Simulation summary

Q: What does HSE06 give for S replacing O (next to 2 Fe and 2 Ti) in FeTi2O5 (P-1) (substituted fraction x = 1/20) (remark: doubtful: it includes the strain energy of another functional's geometry)?
A: The substitution energy is 3.65 eV.

Q: What does BEEF-vdW give for Hg replacing In in α′-Ag3In (Pm-3m) (substituted fraction x = 1/8)?
A: The substitution energy is 0.32 eV.

Task: estimate the r2SCAN result for Sc replacing Ba in BaCaO2 (Pnma) (substituted fraction x = 1/8).
Answer: substitution energy 1.02 eV

Task: estimate the PBEsol result for Cl substituting for Te (next to 1 Hg and 3 Zn) in BeHg3Zn2Te6 (Cm) (1 in 18) (remark: doubtful).
Answer: substitution energy 0.00 eV

Task: estimate the r2SCAN+rVV10 result for Si replacing Ga (site 3 of 4) in InGa4P4As (Cm) (substituted fraction x = 1/12).
Answer: substitution energy 1.70 eV

Q: What does HSE06 give for In replacing Sn in ScFe2SnO6 (R3) (substituted fraction x = 1/4) (remark: doubtful: it includes the strain energy of another functional's geometry)?
A: The substitution energy is -0.44 eV.

Task: estimate the PBEsol result for P replacing S in Pd3S (Cmcm) (substituted fraction x = 1/8).
Answer: substitution energy -0.52 eV

Task: estimate the LDA result for Bi replacing Sb in Ga4GeSb2Se (I-42m) (substituted fraction x = 1/10) (remark: doubtful: it includes the strain energy of another functional's geometry).
Answer: substitution energy 0.43 eV